Calculated properties

## CoAl6Ge2 in P-62m
r²SCAN results
volume: 15.8 Å³ per atom

## Ir4Si3Te in P21/c
r²SCAN results
volume: 16.9 Å³ per atom